crystal & space group & case & functional & remark & result \\
\hline
beta-N$_{4}$Si$_{3}$ & - & technetium dopant on a silicon site, μ$_{tot}$(q = +2) = 1 μB, μ$_{tot}$(q = +1) = 2 μB & HISS & such values missed their lab check & vertical emission energy for radiative electron capture at charge state +2 5.48 eV; vertical optical ionization energy, hole to the valence band, initial charge state +2 1.14 eV \\
monoclinic ZrO2 & P21/c & As on O's site, on the O site with 3 Zr neighbours at a mean 2.09 Å, net spin 0 μB at charge +7 and 1 μB at charge +6 & DD-r²SCAN & it has rearranged away from the named sites; one charge is never the lowest (negative U); an unsure charge correction; the host also self-traps holes; such values missed their lab check & vertical emission energy for radiative capture of a hole by the defect in charge state +6 0.42 eV; vertical optical ionization energy, hole to the valence band, initial charge state +7 4.90 eV \\